First-principles data

- Ga$_{2}$O$_{3}$ in the amorphous phase, O atom (of a hydroxyl; neighbours Ga at 1.88 Å (which has 4 O), Ga at 1.92 Å (4 O); H at 0.976 Å; 0.98 Å from the defect) at an O vacancy holding two H (charge +2; as one H on metal and a hydroxyl; the missing O was bonded to 3 Ga; nearest metals Ga at 1.8 Å, Ga at 1.9 Å, Ga at 2.3 Å, Ga at 3.0 Å and Ga at 3.7 Å): r²SCAN ΔSCF (remark: a learned potential made the glass; without the cell's charged background, about 0.2 eV higher per unit of positive charge) core-level O 1s binding-energy shift (relative to its element's mean in the defect-free film) 2.06 eV
- m-HfO$_{2}$, pair made of a carbon substitutional on oxygen and a lanthanum substitutional on hafnium, on the O site with 3 Hf neighbours at a mean 2.08 Å, net spin 1 μB at charge +2 and 2 μB at charge +1, in a metastable form at charge +2: HISS (remark: it has rearranged away from the named sites; one charge is never the lowest (negative U); the host also self-traps holes; such barriers missed their lab check, and real ones can be far lower) Marcus capture barrier (hole capture at charge +1) 0.27 eV
- CuAu-I ordered InGaAs$_{2}$ [P-4m2], gold substitutional on gallium, net spin 0 μB at charge 0 and 1 μB at charge -1: DFT (r2SCAN) (remark: the spin is unsure; this method missed its lab check) transition level above valence band (0/-1) 0.22 eV, transition level below conduction band (0/-1) 0.08 eV
- 1L-PtS$_{2}$ on polar 1L α-In$_{2}$Se$_{3}$, 2×2 on √3×√3 cells, rotated by 30°, the polar layer strained to fit, the polar layer's dipole away from PtS2, which lies on its sixfold side: rev-vdW-DF2 (remark: not checked against measurements; sensitive to the choice of valence shells) interlayer binding energy 14.57 meV/Å², interlayer spacing between the facing atomic planes 3.210 Å
- SiHCl$_{3}$/a-Al$_{2}$O$_{3}$ (7.2 F nm⁻²), coverage 0.90 per nm², intact: r²SCAN+rVV10 (remark: one small patch, and a learned potential made the glass; the surface is metastable, as it has a lower form; at best metastable, as a reacted form is lower in r2SCAN+rVV10) shortest bond from adsorbate Cl to surface Al 2.59 Å, largest change in Si-Cl bond length on adsorption 0.075 Å, largest change in Si-H bond length on adsorption -0.008 Å
- rutile TiO$_{2}$ [P4$_{2}$/mnm], pair made of a gallium substitutional on titanium and interstitial hydrogen, charge -1, spin 1/2, about C1 symmetry, nucleus: O with 3 Ti at 1.89 to 2.04 Å, 2.04 Å from the atom with the most spin: r²SCAN on HSE06 geometries (remark: in a test radical the isotropic part was over 25% off the all-electron value) isotropic ¹⁷O hyperfine coupling a 3.21 MHz, axial ¹⁷O hyperfine coupling b (A∥ = a + 2b) -1.72 MHz
- amorphous indium gallium zinc oxide with an atomic ratio of In:Ga:Zn = 2:3:1, O atom (of a hydroxyl; neighbours Ga at 1.90 Å (which has 4 O), In at 2.25 Å (6 O), Zn at 2.25 Å (5 O); H at 0.970 Å; 0.97 Å from the defect) at an O vacancy holding two H (charge +2; as one H on metal and a hydroxyl; the missing O was bonded to 1 In, 2 Ga and 1 Zn; nearest metals Ga at 1.8 Å, Ga at 2.3 Å, In at 2.4 Å, Zn at 2.8 Å and Ga at 3.4 Å): HSE06 on r²SCAN geometries (remark: such values missed their lab check; a learned potential made the glass) quadrupole coupling C_Q of ¹⁷O -6.38 MHz, field-gradient asymmetry η 0.29
- VN [P-6m2], vacancy-mediated silver diffusion, on N's site, paired with a vacancy of N: optB86b-vdW on r²SCAN geometries (remark: not checked against measurements; an upper bound; activation energies built on it missed their lab check) migration barrier (within the (001) plane) 3.27 eV, upper bound on the migration barrier (in all three dimensions) 3.83 eV, top of the highest hop in which the guest moves (above the lowest guest-vacancy pair) 1.39 eV
- bare Ag(111), ordered monolayer of the thiol C11H25NS (R-SH → RS* + ½ H2, R = 11-aminoundecyl), 3.97 molecules per nm², 2 per cell: rev-vdW-DF2 (remark: this kind of calculation missed its lab check; without the metal adatoms that real thiolates bind; such changes were mostly too negative) change in work function on coating -0.71 eV
- surface reaction SiH$_{3}$CH$_{3}$_ad → SiH$_{2}$CH$_{3}$_ad + H_ad on Si-terminated MoSi$_{2}$(112) (tetragonal phase) in the presence of 12.1 coadsorbed O per nm², 1.24 nm² cell: optB88-vdW//rev-vdW-DF2 (remark: the same calculation in rev-vdW-DF2 missed its lab check on clean surfaces' barriers; the layer has a lower arrangement that the search missed; the surface itself rearranges; may include a further rebuilding of the surface) energy of the transition state relative to the gas-phase reactant 0.67 eV
- pristine RuO$_{2}$(110), ordered monolayer of the thiol C8H18S (R-SH → RS* + H*, R = octyl, H* on a surface anion), 3.4 molecules per nm², 2 per cell: BEEF-vdW on rev-vdW-DF2 geometries (remark: not checked against measurements; r2SCAN+rVV10's magnetism here may be an artefact; without spin, though the layer may be magnetic) reaction energy per molecule (from the uncoated surface and the gas, negative if favourable) -2.05 eV
- diamond-cubic Ge, pair made of substitutional aluminum and interstitial oxygen, at the measured lattice, charge -1, Cs symmetry: DFT (r2SCAN) bond length Al-O (at the defect, 64-site cell, one k-point) 1.696 Å, net spin moment 0 μB